Simulation summary

Q: What does detailed balance with unit sticking on optB88-vdW//rev-vdW-DF2 give for SiH₃OH adspecies on the Si termination of tetragonal WSi₂(112) (remark: the same calculation in rev-vdW-DF2 missed its lab check on binding energies)?
A: The common logarithm of the desorption rate coefficient k_des in s⁻¹ at 200 °C is 10.6, the common logarithm of the desorption rate coefficient k_des in s⁻¹ at 300 °C is 11.5 and the common logarithm of the desorption rate coefficient k_des in s⁻¹ at 400 °C is 12.1.